DFT results

Calculations on the reaction aniline → NHPh* + H* (by N-H scission, opening one of the surface's Si-O bonds) on α-cristobalite SiO2(101) with 4.9 NH2 per nm² (1.63 nm² cell) with r²SCAN+rVV10 (remark: the slab has a lower form; the surface is metastable, as it has a lower form) yield a dTS(H–O) of the bond formed in the reaction of 1.06 Å, a dTS(N–Si) of the bond formed in the reaction of 1.91 Å, a dTS(N–H) of the bond cleaved in the reaction of 1.48 Å, a dTS(O–Si) of the bond cleaved in the reaction of 1.94 Å and a lower limit of the transition-state imaginary frequency of 168 cm⁻¹.